Y7Pt3 (space group P63mc) was studied in r2SCAN, where its shear modulus equals 19.1 GPa, its Young's modulus equals 52.1 GPa, its Poisson ratio equals 0.36, its density equals 7.44 g/cm³, its hydrostatic bulk modulus equals 62.4 GPa and its universal anisotropy index equals 0.26. Al3Ir2RhHf3 (space group P-62m) was studied in r2SCAN, where its shear modulus equals 58.7 GPa, its Young's modulus equals 159 GPa, its Poisson ratio equals 0.35, its density equals 12 g/cm³, its hydrostatic bulk modulus equals 176 GPa and its universal anisotropy index equals 3.4.